First-principles data

formula  space group  system  theory  remark  result
ScPt2In  Fm-3m  (110) surface, 6.9 Å film  r2SCAN  -  vacuum work function 4.27 eV
L10 VIr(101) slab  -  film 4.4 angstroms in thickness  MS-PBEl  doubtful  near-Fermi-level density of states (DOS, window half-width ≈ 0.2 eV) 1.161 states/eV per atom
1T'-TaTe2  -  Se on the Te site (site 3 of 3), site fraction 1/18  r2SCAN-L  doubtful: it includes the strain energy of another functional's geometry  ΔE_sub -0.73 eV
Ti4GaSn  P-6m2  (11-20) surface, 4.6 Å film  TM  -  near-Fermi-level density of states (DOS, window half-width ≈ 0.2 eV) 1.549 states/eV per atom
trigonal Pt5Se6Te4  P3m1  P on the Se site (site 4 of 6), site fraction 1/18  r2SCAN+D3(BJ)  -  ΔE_sub 0.08 eV
Sc4Ge2N  I4/mmm  C substituting for N, 1 in 5  r2SCAN  -  a 4.260 angstrom; lattice parameter c 14.20 angstrom; average nearest-neighbor distance at the 6-coordinate dopant site 2.205 angstrom; change in cell volume per atom 0.779 %
tetragonal Nb5Pt4Cu(110) slab  P4/mmm  film 3.9 angstroms in thickness  PBEsol  -  calculated band gap 0.00 eV
orthorhombic Ag2La4HgSn  Pmmm  Sb on the Sn site, site fraction 1/4  PBEsol  -  near-Fermi-level density of states (DOS, window half-width ≈ 0.4 eV) 0.946 states/eV per atom
tetragonal Ca2ZnN2(100) slab  I4/mmm  film 3.6 angstroms in thickness  PBEsol  -  surface energy γ 0.95 J/m²
tetragonal MgNi3  P-4m2  neutral Ni-site vacancy (12-fold site), 24 atoms/cell  PBEsol  -  near-Fermi-level density of states (DOS, window half-width ≈ 0.4 eV) 1.237 states/eV per atom
orthorhombic PbCd3SeTe3  Pmm2  neutral Te-on-Se antisite defect, 32 atoms/cell  HSE06  -  average outward relaxation of the first-neighbor shell around the defect 0.162 angstrom; largest atomic shift in the host crystal 0.239 angstrom
trigonal BaIrGaO6  P312  neutral H in an interstitial position, 27 atoms/cell  PBEsol  -  near-Fermi-level density of states (DOS, window half-width ≈ 0.4 eV) 0.617 states/eV per atom
Ti2MoCu  Fm-3m  (110) surface, 8.7 Å film  WC  -  near-Fermi-level density of states (DOS, window half-width ≈ 0.2 eV) 1.010 states/eV per atom
tetragonal CsAgCl3  I4/mmm  K on the Cs site, site fraction 1/6  r2SCAN+SOC  -  near-Fermi-level density of states (DOS, window half-width ≈ 0.4 eV) 0.221 states/eV per atom
tetragonal LaCoNiAs2(100) slab  I-4m2  film 8.1 angstroms in thickness  PBEsol+DMFT  -  long-time d-shell moment in the paramagnet (maximum over sites) 0.482 Bohr magnetons; max. instantaneous d moment 1.449 Bohr magnetons; quasi-particle mass in units of the bare band mass 1.400
rhombohedral CuAl4(10-11) slab  R-3m  film 9.7 angstroms in thickness  EAM (force field)  -  surface energy γ 1.13 J/m²